{"formula": "GaSiP", "sg": "Cm, #8", "xc": "HSE06 hybrid DFT", "calculated electronic band gap [eV]": 0.4}
{"formula": "NaZn2Bi2", "sg": "I4/mmm", "xc": "r²SCAN+rVV10", "magnetic moment [μB per atom]": 0.0}
{"formula": "Cr2SeCl2", "sg": "P-3m1, #164", "xc": "r²SCAN+rVV10", "theoretical density [g cm⁻³]": 4.14, "energy relative to competing phases [meV atom⁻¹]": 22, "cohesion energy [eV per atom]": 3.70, "total DOS at the Fermi energy [per eV per atom]": 0.19}
{"formula": "Ba2NiSe", "sg": "Cmcm, #63", "xc": "r2SCAN meta-GGA", "remark": "the magnetic order is undecided", "magnetic moment [μB per atom]": 0.0}
{"formula": "Ni4Be3Zn", "sg": "P4/mmm, #123", "xc": "r2SCAN meta-GGA", "magnetic moment [μB per atom]": 0.0}
{"formula": "NaMg4AlP4", "sg": "C2/m, #12", "case": "gap: HSE06, wavelength: 589, thickness: 500", "xc": "r2SCAN meta-GGA", "calculated Kane parameter Ep for the transition across the lowest direct bandgap [eV]": 0.07}
{"formula": "CoInO3", "sg": "R3c, #161", "case": "spin polarisation off", "xc": "r²SCAN+U", "mean atomic volume [A^3/atom]": 10}
{"formula": "NbC2O4", "sg": "Cm, #8", "xc": "r²SCAN+rVV10", "lowest optic-mode frequency ω_opt,min [1/cm]": 28, "highest Γ-point phonon frequency including LO–TO splitting [1/cm]": 1833, "total width Δω of the hyperbolic spectral ranges [1/cm]": 874, "frequency of the softest polar mode [1/cm]": 28}